Simulation summary

Crystal, Symmetry, Case, Functional, Remark, Result
"shorted Hf₀.₅Zr₀.₅O₂-based FeCAP (Pca21 phase, (001) orientation) with CoSi₂(001) electrodes terminated by silicon", -, "8 cation planes thick, ordered alloy, fluorite-type CoSi2 strained to fit the film, abrupt single-domain model, polarization counted from cubic fluorite", r2SCAN+rVV10, not checked against measurements; the electrode is strained by up to 5.1%, Pz(film center)/Pz(bulk) 101 %
freestanding polar orthorhombic (Pmn2_1) HfO₂ (101) slab with 6 cation layers, -, "indexed on a 3.4 × 5.1 × 3.8 Å cell, 1×2 cell, with 1 × (O²⁻ added on the positive face and O²⁻ taken off on the negative face) per 52 Å² cell", r2SCAN+rVV10, not checked against measurements; it may have no barrier to the lower form; only metastable, effective coordination number (ECoN) of cation layer 1 from the positive polar face 5.0; effective coordination number (ECoN) of cation layer 2 from the positive polar face 6.6; effective coordination number (ECoN) of cation layer 3 from the positive polar face 6.7; effective coordination number (ECoN) of cation layer 4 from the positive polar face 6.6; effective coordination number (ECoN) of cation layer 5 from the positive polar face 6.5; effective coordination number (ECoN) of cation layer 6 from the positive polar face 4.9
fragmentation of gaseous MoF₂(OH) into MoF₂ and OH⁻ upon electron capture, -, -, PBE0-D3(BJ)//ωB97X-D3(BJ), not checked against measurements, "Eth (thermochemical, 0 K) 2.77 eV"
dissociative electron attachment to gas-phase RuHCl yielding RuCl⁻ + H, -, -, ωB97M-V//ωB97X-D3(BJ), not checked against measurements; a ground state's spin is unsure, "Eth (thermochemical, 0 K) 1.01 eV"
reaction SiH2OC(CH3)(CHC(CH3)(O))* → acac* + SiH2* on Ni/Si-terminated NiSi(010) (axes b < a < c), -, acac: acetylacetonate, r2SCAN+rVV10//rev-vdW-DF2, the same calculation in rev-vdW-DF2 missed its lab check, transition-state energy relative to the adsorbed reactant 0.13 eV
one Mn atom on suspended single-layer 1H-WSe₂ with a pair of neighbouring V_Se in the upper face, -, -, rev-vdW-DF2 on r2SCAN+rVV10 geometries, the same calculation in r2SCAN+rVV10 missed its lab check, "binding energy at the most stable site, relative to the free atom (positive = bound) 3.36 eV; transition-state energy for penetration relative to the free atom -0.43 eV; relative energy of the deepest site (zero: adatom on pristine sheet) -3.00 eV; energy change from an adatom on the pristine sheet to the transition state for crossing the sheet -0.07 eV"
the gas-phase ligand exchange Si(CH3)3(N(CH3)2) + SiH3N(CH3)2 → Si(CH3)2(N(CH3)2)2 + SiH3CH3, -, -, ωB97X-D3(BJ), -, length of the newly formed Si–N bond in the first product 1.73 angstrom; Mayer bond order of the first product's new silicon–nitrogen bond 1.09; Hirshfeld atomic charge of silicon in product 1 0.43 e; d(Si–C) of the new bond in the second product 1.87 angstrom; MBO of the newly formed Si–C bond in product 2 1.10; net charge on Si in the second product from Hirshfeld population analysis 0.31 e
strontium copper silicide SrCu₂Si₂, I4/mmm, r2SCAN structure, HSE, -, "specific Sharvin conductance, (001) plane 0.665 ×10¹⁵ S/m²; specific Sharvin conductance, (100) plane 0.568 ×10¹⁵ S/m²; specific Sharvin conductance, (110) plane 0.552 ×10¹⁵ S/m²; specific Sharvin conductance, (101) plane 0.587 ×10¹⁵ S/m²; specific Sharvin conductance, (111) plane 0.564 ×10¹⁵ S/m²"
neutral Ar atom interacting with a neutral La atom in vacuum, -, lowest electronic state found, scalar-relativistic r2SCAN, -, HOMO eigenvalue at an interatomic distance of 0.6 Å -2.54 eV; HOMO eigenvalue at an interatomic distance of 0.7 Å -2.64 eV; HOMO eigenvalue at an interatomic distance of 0.8 Å -3.71 eV; HOMO eigenvalue at an interatomic distance of 0.9 Å -3.02 eV; HOMO eigenvalue at an interatomic distance of 1 Å -2.92 eV; HOMO eigenvalue at an interatomic distance of 1.1 Å -3.39 eV
non-crystalline In-Ga oxide of metal composition In:Ga = 3:1, -, "O atom (bonded to 4 In at 2.15 to 2.29 Å), defect-free, quenched sample 3", r2SCAN with semicore states, such values missed their lab check; a learned potential made the glass, ¹⁷O quadrupolar coupling constant C_Q 4.74 MHz
β-Ga2O3, C2/m, "Cr on Ga's site, on the Ga site with 6 O neighbours at a mean 2.00 Å, net spin 1 μB at charge +2 and 2 μB at charge +1, in a metastable form at charge +2", HSE, may be a broken-symmetry spin state; such values missed their lab check, "lattice relaxation energy in charge state +2, starting from the relaxed structure of charge state +1 0.70 eV; S (q = +2, from the q = +1 geometry) 15; effective phonon energy ħΩ in charge state +2, along the +2/+1 configuration coordinate 35 meV; lattice relaxation energy in charge state +1, starting from the relaxed structure of charge state +2 1.44 eV; S (q = +1, from the q = +2 geometry) 34; effective phonon energy ħΩ in charge state +1, along the +2/+1 configuration coordinate 38 meV"
As substituting for Si at the coincidence interface of Si-terminated CoSi2(111) with two sheets of graphene, -, "substituting on the most open Si site, one solute atom per 1.10 nm², matched at 3:7 surface cells, rotated by 10.9°, graphene strained by 0.1% and 0.1%", r2SCAN+rVV10, "not checked against measurements; an idealized interface, with no sites tried inside the graphene", E_seg vs. substitutional solute in bulk CoSi₂ (E_seg < 0: segregation favored) -1.37 eV
single H trapped at an O vacancy in amorphous Ga–Zn–O with an Ga:Zn cation ratio of 1:1, -, "charge -1, with H bonded to Ga at 1.59 Å, Zn at 2.18 Å, and 2.81 Å from the nearest O", r²SCAN, a learned potential made the glass; this method's wavenumbers just missed their lab check, "highest hydrogen mode frequency, harmonic 1740 cm-1; net Bader charge of H -0.43 e"
the reaction Ru(C6H6)(chd)* → Ru(cyclo[CCHCHCHCHCH])(chd)* + H* on Ru(0001) precovered with 3.8 NH per nm², -, "1.59 nm² cell, chd: 1,3-cyclohexadiene", rev-vdW-DF2, this method missed its lab check on clean surfaces' barriers, "transition-state energy relative to the adsorbed reactant 0.78 eV; transition-state energy relative to that on the clean surface, both referenced to the gas phase 0.71 eV"
amorphous In-Zn oxide (In:Zn = 1:3), -, "In atom (with a share of the trapped electrons; neighbours O at 2.11, 2.24, 2.26 and 2.44 Å; nearest metal Zn at 2.74 Å; 1.89 Å from the defect) at an O vacancy (charge 0; the missing O was bonded to 1 In and 3 Zn; nearest metals Zn at 1.7 Å, In at 1.9 Å, Zn at 2.1 Å, Zn at 2.4 Å and Zn at 3.2 Å)", r²SCAN, "such values missed their lab check, which had only other elements; a learned potential made the glass; it may ionize in a larger cell", C_Q(¹¹⁵In) -225 MHz; asymmetry parameter η of the electric field gradient tensor 0.21
reaction of [Ni(NH₂OH)₂(H₂O)₄]²⁺ with NH₂OH in water to give [Ni(NH₂OH)₃(H₂O)₃]²⁺ and H₂O, -, "ligand, in any protonation state: hydroxylamine", LC-ωPBE-D3(BJ)/SMD//B3LYP-D4 with no outer waters, the same calculation in ωB97M-V/SMD missed its lab check; the method's mean absolute error on like measurements is 8.8 log units, log10 K_assoc at T = 25 °C 3.4
rhodium silicide Rh₂Si, Pnma, "(102) slab, outer planes as cut: Rh/Rh/Rh/Rh at depths of 0.0/0.1/0.3/0.7 Å, axes: 5.5 × 3.9 × 7.4 Å", RPBE//rev-vdW-DF2, not checked against measurements, E_surf (at mid-range chemical potentials) 1.98 J m⁻²
gas-phase reaction InEtCl2 → InHCl2 + C2H4, -, -, PBE0-D3(BJ), not checked against measurements, "ΔH‡_298K for a single step 204.5 kJ mol⁻¹; single-step entropy of activation, ΔS‡, at 298 K and 1 bar -18 J/(mol K)"
the reaction IrCp(CO)* → Ir(CO)* + (Cp)* on Al/Ir-terminated IrAl(110), -, -, RPBE//rev-vdW-DF2, -, transition-state energy relative to the adsorbed reactant 1.20 eV
polar orthorhombic (Pca21) ZrO2 with Gd on 6.25% of the cation sites and Ta on 6.25% of the cation sites, -, "stress-free, one quasi-random Zr28Gd2Ta2O64 cell, single domain, axis 1 the long one and 3 along the polarization as counted from fluorite", GGA-PBEsol, not checked against measurements, "d33 piezoelectric coefficient -2.8 pm/V; d31 piezoelectric coefficient -2.7 pm/V; d32 piezoelectric coefficient -2.8 pm/V; d15 piezoelectric coefficient -3.1 pm/V; d24 piezoelectric coefficient 10.3 pm/V; effective d33,f of a film clamped by its substrate, along c -4.64 pm/V"
the gas-phase dissociative ionization e⁻ + MoF(NH2) → Mo(NH2) + F⁺ + 2 e⁻, -, -, r2SCAN-D4//ωB97X-D3(BJ), not checked against measurements; a structure keeps a stray imaginary mode, "Eth (thermochemical, 0 K) 23.12 eV"
PtCu3, Pm-3m, "averaged over orientations, single crystal with fully diffuse surfaces", PBEsol + a Boltzmann size-effect model, not checked against measurements; its bulk resistivity comes from a calculation that missed its lab check, "295 K resistivity of a square nanowire, 5 nm × 5 nm cross-section 21.1 micro-ohm cm; 295 K resistivity of a square nanowire, 10 nm × 10 nm cross-section 12.3 micro-ohm cm; 295 K resistivity of a square nanowire, 20 nm × 20 nm cross-section 7.80 micro-ohm cm; 295 K resistivity of a square nanowire, 50 nm × 50 nm cross-section 5.04 micro-ohm cm"
reaction Al(acac)(CH3)* → Al(acac)* + CH3* on Rh(111), -, acac: acetylacetonate, harmonic transition-state theory on RPBE//rev-vdW-DF2, -, "log10 k_fwd (s⁻¹) at 200 °C 5.2; log10 k_fwd (s⁻¹) at 300 °C 6.4; log10 k_fwd (s⁻¹) at 400 °C 7.3; log10 of the site-normalized backward rate constant in s⁻¹ at unit coverages, 300 °C 1.8"
one molybdenum atom on free-standing graphene with a double vacancy whose 4 edge atoms are replaced by nitrogen, -, -, HSE06+rVV10 on r2SCAN+rVV10 geometries, the same calculation in r2SCAN+rVV10 missed its lab check, "binding energy at the most stable site, relative to the free atom (positive = bound) 6.27 eV; transition-state energy for penetration relative to the free atom -6.07 eV; relative energy of the deepest site (zero: adatom on pristine sheet) -6.01 eV; energy change from an adatom on the pristine sheet to the transition state for crossing the sheet -5.81 eV"
amorphous In-Ga-Zn oxide (In:Ga:Zn = 5:1:3), -, "O atom (neighbours Ga at 1.82 Å (which has 4 O), Ga at 1.83 Å (4 O), Zn at 2.05 Å (5 O)), defect-free, quenched sample 2, 1 eV broadening, energy scale calibrated to ZnO's measured peak", r2SCAN with a full core hole, not checked against measurements; a learned potential made the glass, O K-edge XANES peak cross-section (only peak) 1.40 Mb
Al-La compound Al₂La, Fd3̄m, stoichiometric crystal, PBEsol + transition-state theory with r2SCAN vibrations, the same calculation in r2SCAN missed its lab check on diffusion in compounds; a lower path may exist, Arrhenius activation energy of the La net-transport diffusion coefficient (not the tracer one) at 300 °C 2.17 eV; log10 of the mass-transport (non-tracer) diffusion coefficient of La in cm²/s at 100 °C -32.9; log10 of the mass-transport (non-tracer) diffusion coefficient of La in cm²/s at 300 °C -22.7; log10 of the mass-transport (non-tracer) diffusion coefficient of La in cm²/s at 400 °C -19.8
HfO₂ on (001)-oriented Si, -, Hf atom (bonded to 5 O at 2.01 to 2.11 Å; 3.6 Å into the amorphous HfO2 from the interface) in a stack, HSE06 ΔSCF, atoms' shifts narrowly missed their lab check; one small model of the interface; the frozen core made Hf's shifts 21% too large in test molecules, Hf 4f BE shift (reference: mean peak position inside the amorphous HfO₂ film) 0.40 eV
amorphous HfO₂ layer between (001)-oriented TiN electrodes, -, O atom (bonded to 3 Hf at 1.95 to 2.19 Å; 2.3 Å from the defect's centre; 3.9 Å into the amorphous HfO2 from the electrode's outer plane) at interstitial O (1.7 Å into the amorphous HfO2 from the electrode's outer plane) in a stack, r2SCAN ΔSCF, "atoms' shifts narrowly missed their lab check; one small model of the interface; the stack has a lower, rebuilt form; includes a wider rearrangement of the stack; atoms move off their sites; the oxide's binding energies are probably too high", "EB(O 1s) relative to EF, calibrated to one measured peak 530.70 eV"
Ru-Al compound RuAl, Pm3̄m, -, r²SCAN, -, Bader charge of Al (on the site beside 8 Ru and 6 Al) 2.05 e; Bader charge of Ru (on the site beside 8 Al and 6 Ru) -2.05 e
O at an interstitial site in amorphous In-Ga oxide (In:Ga = 1:2 at. ratio), -, "at a site where it rests at charge 0 as a peroxide ion, with O bonded to Ga at 1.83 Å, In at 2.26 Å, and O bonded to In at 2.14 Å, In at 2.45 Å", HSE06 (relaxed in HSE06), "a learned potential made the glass; not checked against measurements, and a related check on crystals missed; one site in one model; includes a lasting rearrangement of the glass", charge-state transition level (0/-) under the CBM 0.89 eV; charge-state transition level (-/2-) under the CBM 1.52 eV; charge-state transition level (0/2-) referenced to the VBM 1.64 eV; charge-state transition level (0/-) referenced to the VBM 1.95 eV; charge-state transition level (-/2-) referenced to the VBM 1.33 eV
non-crystalline In-Ga oxide of metal composition In:Ga = 1:5, -, "O atom (bonded to 3 Ga at 1.86 to 1.91 Å), defect-free, quenched sample 1", r2SCAN with semicore states, such values missed their lab check; a learned potential made the glass, ¹⁷O quadrupolar coupling constant C_Q 4.55 MHz
WC-type MoP, -, r2SCAN structure, r2SCAN + SOC + Boltzmann transport with a constant mean free path, not checked against measurements, "transverse orbital magnetoresistance Δρ/ρ at Bλ = 100 T nm (averaged over three axes) 0.17 %; transverse orbital magnetoresistance Δρ/ρ at Bλ = 1000 T nm (averaged over three axes) 7.9 %; orbital contribution to the longitudinal magnetoresistance at Bλ = 100 T nm, averaged over x, y and z 0.052 %; orbital contribution to the longitudinal magnetoresistance at Bλ = 1000 T nm, averaged over x, y and z 3.1 %"